Calculated properties

## m-zirconium(IV) oxide, interstitial C, charge +3, spin 1/2, about C1 symmetry, nucleus: Zr with 7 O at 2.03 to 2.25 Å and 1 C at 2.65 Å, 2.65 Å from the atom with the most spin
HSE results
remark: this charge is never the stable one; the isotropic part is numerically unsure by about 3 MHz; the isotropic part lacks core polarization
isotropic ⁹¹Zr HFCC: -9.80 MHz